We ran rev-vdW-DF2 on solid Sr(C13H25N2)2 (C13H25N2 has SMILES CC(=CC(C)=NC(C)(C)C)[N-]C(C)(C)C) (molecular crystal, space group P21/c, 4 formula units per primitive cell) and found that its mean Sr-N bond length is 2.497 Å, its mean Sr-C bond length is 2.993 Å, its shortest intermolecular H-H contact is 2.01 Å, its shortest intermolecular C-H contact is 2.81 Å and its shortest intermolecular C-C contact is 3.74 Å.